Calculated properties

We ran PBEsol on HSE06 geometries on a P-for-Ga substitution (PGa) in GaAs (charge +1, spin 1/2, about C3v symmetry, nucleus: As with 4 Ga at 2.45 Å, 7.99 Å from the atom with the most spin, mean of 6 alike) (remark: rough, as it's sensitive to the k-mesh) and found that its eQV_zz/h at the ⁷⁵As nucleus is 7.36 MHz.